Formula & Case & Theory & Remark & Segregation-induced change in GB specific resistance [fΩ m²] & RA product [fΩ m²] & Average electron reflection coefficient [%] & G/A (Landauer) [×10¹⁵ S/m²] \\
\hline
Co-for-Sc substitution at the Σ3 (112)[1$\bar{1}$0] STGB of L1₂-ordered Al$_{3}$Sc & number of solute atoms per unit GB area = 0.61 nm⁻² & LAK + Landauer transport & the same calculation in r2SCAN missed its lab check on pure metals' clean boundaries; may not be converged & 0.17 & 1.94 & 52.2 & 0.2683 \\
copper substituted for nickel at the (011) twin boundary in MnP-structured NiSi & number of solute atoms per unit GB area = 3.01 nm⁻² & r²SCAN + Landauer transport & this method missed its lab check on pure metals' clean boundaries; may not be converged & -0.1 & 1.74 & 49.5 & 0.2843 \\
W-decorated Σ9 (114)[1$\bar{1}$0] symmetric tilt grain boundary in fcc Ir & substitutional at Ir site, 0.8 solute atoms/nm² & LAK + Landauer transport & the same calculation in r2SCAN missed its lab check on pure metals' clean boundaries; a lower structure may exist; may not be converged & 0.049 & 0.619 & 55.5 & 0.8960 \\
S-decorated Σ5 (310)[001] symmetric tilt grain boundary in bcc W & interstitial segregant, 6.3 atoms/nm² of boundary & PBEsol with spin–orbit coupling + Landauer transport & the same calculation in r2SCAN missed its lab check on pure metals' clean boundaries; the solute changed the boundary's structure; may not be converged & 1.04 & 2.28 & 64.8 & 0.2842 \\
Ni at the Σ11 (332)[1$\bar{1}$0] STGB in fcc Cu & substitutional at Cu site, 3.34 solute atoms/nm² & LAK + Landauer transport & the same calculation in r2SCAN missed its lab check on pure metals' clean boundaries; the solute hardly binds there; the solute's site lies off the boundary plane; may not be converged & 0.037 & 0.224 & 20.1 & 0.8963 \\
Ag-decorated (10$\bar{1}$3)[1$\bar{2}$10] symmetric tilt grain boundary in hcp Ru & substitutional at Ru site, 1.5 solute atoms/nm² & PBEsol + Landauer transport & the same calculation in r2SCAN missed its lab check on pure metals' clean boundaries; may not be converged & 0.079 & 0.399 & 41.1 & 1.031 \\
titanium at the symmetric [1$\bar{1}$0] tilt boundary Σ3 (112) of fcc rhodium & substitutional at Rh site, 2.83 solute atoms/nm² & PBEsol + Landauer transport & the same calculation in r2SCAN missed its lab check on pure metals' clean boundaries; may not be converged & 0.087 & 0.472 & 52.1 & 1.103 \\
Mg at the Σ11 (113)[1$\bar{1}$0] STGB in fcc Al & substitutional at Al site, 2.52 solute atoms/nm² & r²SCAN + Landauer transport & this method missed its lab check on pure metals' clean boundaries; may not be converged & 0.040 & 0.387 & 35.7 & 0.9242 \\